DFT-LDA predicts that Pca2₁ ZrO₂ with 3.12% Be on cation sites, compensated by vacancies on 1.56% of O sites (-2% biaxial strain relative to the polar phase's (001) plane, lowest-energy orientation for this phase, one Zr₃₁BeO₆₃ SQS cell) (remark: not checked against measurements) has an energy relative to the polar Pca21 film of -23.8 meV per formula unit. r²SCAN predicts that polar orthorhombic (Pca21) Hf0.5Zr0.5O2 with Sr on 3.12% of the cation sites and compensating vacancies on 1.56% of the O sites (clamped to the polar phase's (111) plane at -2% biaxial strain, in its own lowest orientation, one quasi-random Zr16Hf15SrO63 cell) (remark: not checked against measurements) has an energy relative to the polar Pca21 film of 0.0 meV per formula unit. r²SCAN+rVV10 predicts that orthorhombic (oIII, Pca2_1) ZrO₂ with 3.12% of its oxygen sites left vacant without charge compensation (clamping: polar-phase (111) plane at +2% biaxial strain, orientation: lowest in energy for this phase, cell: Zr₃₂O₆₂) (remark: not checked against measurements) has an energy relative to the polar Pca21 film of 0.0 meV per formula unit. r²SCAN+rVV10 gives tetragonal (P42/nmc) HfO2 with Er on 6.25% of the cation sites and compensating vacancies on 1.56% of the O sites (clamped to the polar phase's (001) plane at -2% biaxial strain, in its own lowest orientation, one quasi-random Hf30Er2O63 cell) (remark: this method missed its lab check) an energy relative to the polar Pca21 film of 34.7 meV per formula unit.